DFT results

r2SCAN+rVV10 gives C6H8CdN6O6 (P2_1/c) an energy above the convex hull of 141 meV/atom, a cohesive energy of the solid of 4.73 eV atom⁻¹ and a crystallographic density Dx of 2.31 g/cm³.
r2SCAN meta-GGA gives Ag5 La4 Pd2 (P2/m) a 5d-projected electron count per La site in the occupied bands of 2.2, an occupied La 5d band centre relative to EF of -2.16 eV, a 4f-projected electron count per La site in the occupied bands of 0.2, an occupied La 4f band centre relative to EF of -2.33 eV, a 4d-projected electron count per Pd site in the occupied bands of 9.2 and an occupied Pd 4d band centre relative to EF of -3.48 eV.
r2SCAN meta-GGA gives YZrPd2 (P4/mmm) a volume-normalised absorption cross-section of a small spherical particle in water over 400–700 nm of 27 μm²/μm³ and a volume-normalised absorption cross-section of a small spherical particle in water over 700–1350 nm of 7.4 μm²/μm³.
r2SCAN meta-GGA gives In1 N4 Ta1 Zn2 (Pmn2_1) a band-gap shift per unit pressure of 22.3 meV/GPa, a computed derivative of the band gap with respect to ln V of -3.51 eV, a computed derivative of the smallest direct gap with respect to ln V of -4.47 eV and a hydrostatic bulk modulus of 157 GPa.
r2SCAN+rVV10 predicts that Cl1 I3 Pa1 (C2/m) has a net magnetization of 0.00 μB per atom.
r2SCAN meta-GGA predicts that Ba2 In1 Mg6 Zn1 (R-3m) has an average volume of barium atoms by Bader partitioning of 35.4 Å^3, an average volume of magnesium atoms by Bader partitioning of 15.3 Å^3, an average volume of zinc atoms by Bader partitioning of 63.0 Å^3 and an average volume of indium atoms by Bader partitioning of 74.3 Å^3.
r2SCAN+rVV10 predicts that B6H10 (hexaborane(10)) (Cmc2_1) has an electron DOS effective mass of 1.8 m₀, an effective density of states in the conduction band at room temperature of 6.1e+19 cm⁻³, an energy difference between the first and second conduction bands of 0.14 eV, a hole mass of 3.7 m₀, a mh* (DOS) of 3.6 m₀ and a valence band effective density of states Nv at room temperature of 1.7e+20 cm⁻³.
r2SCAN meta-GGA gives Ir1 Ni8 (I4/mmm) a g(EF) of 1.01 per eV per atom.
r2SCAN meta-GGA gives Cr1 Hf6 Sb2 (P-62m) an average volume of hafnium atoms by Bader partitioning of 18.1 Å^3, an average volume of chromium atoms by Bader partitioning of 21.0 Å^3 and an average volume of antimony atoms by Bader partitioning of 30.0 Å^3.
r2SCAN meta-GGA gives Ca2 Sn9 Y1 (P4/mmm) (remark: metallic, and in good metals electrons carry most of the heat) a K/G of 2.09, a longitudinal sound velocity vL of 3.69 km s⁻¹, a transverse elastic wave velocity vt of 1.99 km s⁻¹, a Debye-averaged speed of sound of 2.22 km s⁻¹, a ΘD of 223 K and a minimum lattice thermal conductivity of 0.48 W/m·K.
r2SCAN shifted to the HSE06 gap gives K2 O15 Si6 Ti1 (Cc) a threshold energy for direct absorption of 1 per micrometer of 5.51 eV, a computed absorption edge offset above Eg of 0.04 eV, a threshold energy for direct absorption of 10 per micrometer of 5.80 eV, a direct optical absorption coefficient α at λ = 589 nm of 0.00 per μm and a photovoltaic efficiency limit of a 0.5 μm film from direct optical transitions of 0.0 %.
r2SCAN+rVV10 predicts that As2 Rb2 Se6 U1 (C2/m) has a net magnetization of 0.00 μB per atom.
r2SCAN meta-GGA predicts that WFeSi (Pnma) has a mean atomic spin moment of iron including its induced spin density of 1.98 Bohr magnetons.
r2SCAN+rVV10 gives Cd(H2PO4)2·2H2O (P21/c) an elastic stiffness constant C44 of 27.6 GPa, an elastic stiffness constant C55 of 22.5 GPa, an elastic stiffness constant C66 of 22.0 GPa, an elastic stiffness constant C15 of -15.3 GPa, an elastic stiffness constant C25 of -10.3 GPa and an elastic stiffness constant C35 of -20.8 GPa.
r2SCAN meta-GGA predicts that Rh1 V3 Zr2 (R-3m) has a bulk modulus K of 173 GPa.
r2SCAN meta-GGA gives Cu2 F8 Hg1 Na1 (I422) an abs(m_spin) on Cu (SOC) of 0.40 Bohr magnetons and a net spin magnetisation including spin-orbit coupling of 1.00 μB per formula unit.
r2SCAN meta-GGA gives Co2 Ge2 Y1 (I4/mmm) a g(EF) of 0.48 per eV per atom.
r2SCAN+rVV10 predicts that RbNaIn2Br6 (R3) has a volume of 34.3 Å^3/atom.
r2SCAN+rVV10 shifted to the HSE06 gap predicts that LaPS4 (P21/c) has a n (λ = 589 nm, E nearly ⊥ bc) of 2.28, a RI at 589 nm (along b) of 2.36 and a refractive index at 6° from [001] at a wavelength of 589 nm of 2.42.
r2SCAN meta-GGA predicts that Zr2Pd3Zn2 (C2/m) has an average volume of zirconium atoms by Bader partitioning of 14.5 Å^3, an average volume of palladium atoms by Bader partitioning of 20.0 Å^3 and an average volume of zinc atoms by Bader partitioning of 15.0 Å^3.
HSE06 hybrid DFT predicts that Cs1 I1 Mn1 O6 (P312) has a computed energy gap of 4.08 eV.
r2SCAN meta-GGA predicts that At1 B12 Cs3 H12 (R-3m) has a volume of 14.6 Å^3/atom.
r2SCAN+rVV10 shifted to the HSE06 gap predicts that C16H20N8O8Zn (P-1) has a 589 nm refractive index along an indicatrix axis inclined at 43° to b of 1.50, a 589 nm refractive index along an indicatrix axis inclined at 57° to b of 1.89 and a n(589 nm) at 31° from the a axis of 2.09.
r2SCAN meta-GGA gives Ca3 Pd8 Sb1 (R3m) an interband ε2 at 0.5 eV of 67, an interband ε2 at 0.75 eV of 45, an interband ε2 at 1 eV of 31, an interband ε2 at 1.25 eV of 25, an interband ε2 at 1.5 eV of 26 and an interband ε2 at 2 eV of 17.